DFT results

Formula	Symmetry	Method	Result
orthorhombic phosphorus trichloride	Pnma	r2SCAN+rVV10 shifted to the HSE06 gap	long-wavelength refractive index 1.82; clamped-ion dielectric permittivity ε(∞) 3.31; refractive index at 589 nm 1.86; birefringence in the long-wavelength limit 0.141; optical birefringence at 589 nm 0.154; Abbe coefficient 29
La2CuSi	Amm2	r2SCAN	wavelength of the reflectance dip 660 nm; reflectance at the dip minimum 49 %
orthorhombic CaLa3Mg4	Pmmm	r2SCAN	unscreened Drude ħω_p 2.38 eV; lowest of the three principal unscreened plasma energies 1.99 eV; lowest plasmon excitation energy 10.33 eV; −ε′/ε″ (633 nm) 0.43; total solar absorptance of an opaque surface 38 %; luminous transmittance of a 10 nm thick film 30 %
LaAg2PuO2Te2	P4mm	r2SCAN	formation energy per atom -1.98 eV/atom